Within SevenNet-l3i5+D3(BJ) (machine-learned potential), Ga₄SnAs₂Se (I4̄2m, no. 121) is found to have an elastic constant C44 of 16.99 GPa, a Poisson's ratio (Hill average) of 0.381, a longitudinal speed of sound in a polycrystal of 3.958 km/s, a transverse speed of sound in a polycrystal of 1.736 km/s and an elastic Debye temperature of 199.7 K.
Ga₄AlAsSb₄ (R3m, no. 160) was studied in PET-OMAD-S (machine-learned potential), where its elastic constant C44 equals 24.32 GPa, its Poisson's ratio (Hill average) equals 0.272, its Vickers hardness (empirical estimate) equals 4.151 GPa, its longitudinal speed of sound in a polycrystal equals 4.089 km/s, its transverse speed of sound in a polycrystal equals 2.289 km/s and its elastic Debye temperature equals 251.4 K.
Within PET-OMat-S (machine-learned potential), Rh₂PtCuAl₄ (R3̄m, no. 166) is found to have an elastic constant C44 of 40.47 GPa, a Poisson's ratio (Hill average) of 0.368, a longitudinal speed of sound in a polycrystal of 5.214 km/s, a transverse speed of sound in a polycrystal of 2.380 km/s and an elastic Debye temperature of 333.3 K.
Within PET-OMAD-S (machine-learned potential), AlLaAg₂ (R3̄m, no. 166) is found to have an elastic constant C44 of 23.21 GPa, a Poisson's ratio (Hill average) of 0.332, a longitudinal speed of sound in a polycrystal of 3.720 km/s, a transverse speed of sound in a polycrystal of 1.867 km/s and an elastic Debye temperature of 221.9 K.
As measured, Pt (Fm-3m) has a C44 of 76 GPa (fcc), a Poisson's ratio of 0.387 (polycrystal, 291 K, pure, cast), a longitudinal speed of sound of 3.96 km/s (polycrystal, 293 K), a transverse speed of sound of 1.73 km/s (293 K) and a Debye temperature of 240 K (calorimetric, low-temperature limit). Within PBEsol, fcc platinum is found to have an elastic constant C44 of 78.39 GPa, a Poisson's ratio (Hill average) of 0.394, a longitudinal speed of sound in a polycrystal of 4.189 km/s, a transverse speed of sound in a polycrystal of 1.752 km/s and an elastic Debye temperature of 239.1 K.
Within MACE-MPA-0 (machine-learned potential), IrCuAl₄ (R3̄m, no. 166) is found to have an elastic constant C44 of 38.98 GPa, a Poisson's ratio (Hill average) of 0.324, a longitudinal speed of sound in a polycrystal of 5.198 km/s, a transverse speed of sound in a polycrystal of 2.652 km/s and an elastic Debye temperature of 346.5 K.
Ga₂AlBN₄ (R3m, no. 160) was studied in PET-OMAD-S (machine-learned potential), where its elastic constant C44 equals 97.22 GPa, its Poisson's ratio (Hill average) equals 0.317, its Vickers hardness (empirical estimate) equals 13.24 GPa, its longitudinal speed of sound in a polycrystal equals 8.136 km/s, its transverse speed of sound in a polycrystal equals 4.208 km/s and its elastic Debye temperature equals 655.9 K.
Within LDA, ZrCu₂Zn (Fm3̄m, no. 225) is found to have an elastic constant C44 of 68.27 GPa, a Poisson's ratio (Hill average) of 0.355, a longitudinal speed of sound in a polycrystal of 5.085 km/s, a transverse speed of sound in a polycrystal of 2.412 km/s and an elastic Debye temperature of 336.5 K.
Cu8PdPt (P4/m) was studied in MACE-MPA-0 (machine-learned potential), where its elastic constant C44 equals 77.66 GPa, its Poisson's ratio (Hill average) equals 0.350, its longitudinal speed of sound in a polycrystal equals 4.486 km/s, its transverse speed of sound in a polycrystal equals 2.154 km/s and its elastic Debye temperature equals 308.4 K.
CsKIn₂Pb₂ (P4mm, no. 99) was studied in MACE-MPA-0 (machine-learned potential), where its elastic constant C44 equals 6.22 GPa, its Poisson's ratio (Hill average) equals 0.288, its longitudinal speed of sound in a polycrystal equals 2.015 km/s, its transverse speed of sound in a polycrystal equals 1.100 km/s and its elastic Debye temperature equals 107.4 K.
Lu₃Se₂SF₃ (R32, no. 155) was studied in PET-MAD-S 1.6+D3(BJ) (machine-learned potential), where its elastic constant C44 equals 48.74 GPa, its Poisson's ratio (Hill average) equals 0.291, its longitudinal speed of sound in a polycrystal equals 4.533 km/s, its transverse speed of sound in a polycrystal equals 2.462 km/s and its elastic Debye temperature equals 320.0 K.
NiAl₄Pb (P4/mmm, no. 123) was studied in PET-OMat-S (machine-learned potential), where its elastic constant C44 equals 2.13 GPa, its Poisson's ratio (Hill average) equals 0.403, its longitudinal speed of sound in a polycrystal equals 3.881 km/s, its transverse speed of sound in a polycrystal equals 1.566 km/s and its elastic Debye temperature equals 195.3 K.
ZnCd3Zr4Bi4 (I4mm) was studied in PET-OMat-S (machine-learned potential), where its elastic constant C44 equals 18.66 GPa, its Poisson's ratio (Hill average) equals 0.346, its longitudinal speed of sound in a polycrystal equals 2.943 km/s, its transverse speed of sound in a polycrystal equals 1.429 km/s and its elastic Debye temperature equals 162.9 K.
Within PET-MAD-S 1.6 (machine-learned potential), NaGaIn2I6 (R-3) is found to have an elastic constant C44 of 3.85 GPa, a Poisson's ratio (Hill average) of 0.391, a longitudinal speed of sound in a polycrystal of 1.917 km/s, a transverse speed of sound in a polycrystal of 0.810 km/s and an elastic Debye temperature of 80.33 K.
Within PBEsol, FeCu₄In (F4̄3m, no. 216) (remark: not the ground state) is found to have an elastic constant C44 of 51.33 GPa, a largest spin moment on one atom of 2.981 μB, a Poisson's ratio (Hill average) of 0.379, a longitudinal speed of sound in a polycrystal of 4.590 km/s, a transverse speed of sound in a polycrystal of 2.026 km/s and an elastic Debye temperature of 288.4 K.
Within PBEsol, LiBaBi (P4/nmm, no. 129) is found to have an elastic constant C44 of 15.64 GPa, a Poisson's ratio (Hill average) of 0.237, a longitudinal speed of sound in a polycrystal of 2.990 km/s, a transverse speed of sound in a polycrystal of 1.756 km/s and an elastic Debye temperature of 183.6 K.
RaCd₂Sb₂ (P3̄m1, no. 164) was studied in PET-MAD-S 1.6 (machine-learned potential), where its elastic constant C44 equals 9.70 GPa, its Poisson's ratio (Hill average) equals 0.316, its longitudinal speed of sound in a polycrystal equals 3.044 km/s, its transverse speed of sound in a polycrystal equals 1.580 km/s and its elastic Debye temperature equals 162.2 K.
Ta2VMo3 (P4/mmm) was studied in PET-OMat-S (machine-learned potential), where its elastic constant C44 equals 33.25 GPa, its Poisson's ratio (Hill average) equals 0.391, its longitudinal speed of sound in a polycrystal equals 4.882 km/s, its transverse speed of sound in a polycrystal equals 2.064 km/s and its elastic Debye temperature equals 275.2 K.
Within MACE-MPA-0+D3(BJ) (machine-learned potential), Ag₂ThBr₆ (P3̄1m, no. 162) is found to have an elastic constant C44 of 5.72 GPa and a Poisson's ratio (Hill average) of 0.324.
Within PET-OMat-S (machine-learned potential), Lu₄Al₃N₇ (R3m, no. 160) is found to have an elastic constant C44 of 124.5 GPa, a Poisson's ratio (Hill average) of 0.250, a longitudinal speed of sound in a polycrystal of 6.160 km/s, a transverse speed of sound in a polycrystal of 3.557 km/s and an elastic Debye temperature of 523.9 K.
Within PET-MAD-S 1.6 (machine-learned potential), BaSrPdGa (R3m, no. 160) is found to have an elastic constant C44 of 6.39 GPa, a Poisson's ratio (Hill average) of 0.323, a longitudinal speed of sound in a polycrystal of 2.791 km/s, a transverse speed of sound in a polycrystal of 1.427 km/s and an elastic Debye temperature of 144.5 K.
Tl₂Ga₂Se₃Te (R3m, no. 160) was studied in SevenNet-l3i5+D3(BJ) (machine-learned potential), where its elastic constant C44 equals 4.15 GPa and its Poisson's ratio (Hill average) equals 0.344.
Within PBEsol, potassium arsenide (P6₃/mmc, no. 194) is found to have an elastic constant C44 of 5.25 GPa, a Poisson's ratio (Hill average) of 0.292, a longitudinal speed of sound in a polycrystal of 3.275 km/s, a transverse speed of sound in a polycrystal of 1.775 km/s and an elastic Debye temperature of 177.7 K.
PbCrF₆ (R3̄, no. 148) was studied in r2SCAN, where its elastic constant C44 equals 21.03 GPa, its largest spin moment on one atom equals 1.723 μB, its Poisson's ratio (Hill average) equals 0.287, its longitudinal speed of sound in a polycrystal equals 2.351 km/s, its transverse speed of sound in a polycrystal equals 1.285 km/s and its elastic Debye temperature equals 173.7 K.
MgPtPdSn (F4̄3m, no. 216) was studied in HSE06, where its elastic constant C44 equals 69.58 GPa and its Poisson's ratio (Hill average) equals 0.366.
Within PBEsol, chalcopyrite AuInTe₂ is found to have an elastic constant C44 of 22.61 GPa, a Poisson's ratio (Hill average) of 0.357, a longitudinal speed of sound in a polycrystal of 3.150 km/s, a transverse speed of sound in a polycrystal of 1.486 km/s and an elastic Debye temperature of 155.8 K.
Ba₂Zn₂SiAl (P6̄m2, no. 187) was studied in PET-MAD-S 1.6 (machine-learned potential), where its elastic constant C44 equals 22.79 GPa, its Poisson's ratio (Hill average) equals 0.281, its longitudinal speed of sound in a polycrystal equals 3.781 km/s, its transverse speed of sound in a polycrystal equals 2.086 km/s and its elastic Debye temperature equals 227.3 K.
TaSi5C6 (P3m1) was studied in PET-OMat-S (machine-learned potential) (remark: doubtful: the cell is unstable against strain in DFT), where its elastic constant C44 equals 85.26 GPa, its Poisson's ratio (Hill average) equals 0.236, its longitudinal speed of sound in a polycrystal equals 8.751 km/s, its transverse speed of sound in a polycrystal equals 5.145 km/s and its elastic Debye temperature equals 760.7 K.
Ca₂PtAu (P4/mmm, no. 123) was studied in PET-OMat-S (machine-learned potential), where its elastic constant C44 equals 27.93 GPa, its Poisson's ratio (Hill average) equals 0.323, its longitudinal speed of sound in a polycrystal equals 3.216 km/s, its transverse speed of sound in a polycrystal equals 1.646 km/s and its elastic Debye temperature equals 193.5 K.
MgPtNiZn (I4̄m2, no. 119) was studied in PET-OMat-S (machine-learned potential), where its elastic constant C44 equals 78.70 GPa, its Poisson's ratio (Hill average) equals 0.322, its longitudinal speed of sound in a polycrystal equals 4.471 km/s, its transverse speed of sound in a polycrystal equals 2.292 km/s and its elastic Debye temperature equals 316.3 K.
Ir4As4Se3S (R3) was studied in PET-OMAD-S (machine-learned potential), where its elastic constant C44 equals 108.8 GPa, its Poisson's ratio (Hill average) equals 0.251, its longitudinal speed of sound in a polycrystal equals 5.176 km/s, its transverse speed of sound in a polycrystal equals 2.986 km/s and its elastic Debye temperature equals 382.7 K.
Within PET-OMAD-S (machine-learned potential), InAl₄P₃Sb₂ (R3m, no. 160) is found to have an elastic constant C44 of 25.89 GPa, a Poisson's ratio (Hill average) of 0.303, a Vickers hardness (empirical estimate) of 4.373 GPa, a longitudinal speed of sound in a polycrystal of 5.214 km/s, a transverse speed of sound in a polycrystal of 2.772 km/s and an elastic Debye temperature of 316.9 K.